1. BN (F-43m, #216), Be-Mg pair (Be_B–Mg_B), charge -1, spin 1/2, about Cs symmetry, nucleus: B with 4 N at 1.53 to 1.57 Å, 2.75 Å from the atom with the most spin, mean of 2 alike: DD-PBE0 on HSE06 geometries isotropic ¹¹B hyperfine coupling a -5.43 MHz, axial ¹¹B hyperfine coupling b (A∥ = a + 2b) 0.79 MHz, quadrupole coupling eQVzz/h of ¹¹B -0.39 MHz, net spin on the atom (in its Voronoi cell) -0.004 electrons